crystal & system & theory & remark & zinc-67 quadrupolar coupling C_Q [MHz] \\
\hline
amorphous mixed oxide of indium, gallium and zinc in the atomic proportions 1:1:2 & Zn atom (bonded to 4 O at 1.88 to 2.07 Å), defect-free, quenched sample 7 & LAK on r²SCAN geometries & such values missed their lab check; a learned potential made the glass & 21.7 \\
amorphous In-Ga-Zn oxide (In:Ga:Zn = 1:3:6) & Zn atom (bonded to 4 O; to 5 O without the defect; 3.51 Å from the defect) at an O vacancy with one H 4.2 Å away (charge -1; as H on metal; the missing O was bonded to 1 Ga and 3 Zn; the metals nearest to the vacant site are Zn at 1.4 Å, Zn at 1.4 Å, Zn at 1.6 Å, Zn at 3.4 Å and Zn at 3.4 Å) & LAK on r²SCAN geometries & such values missed their lab check; a learned potential made the glass; metals trap two of the electrons, and in HSE06 such forms are almost never as stable as charge +1 & -26.8 \\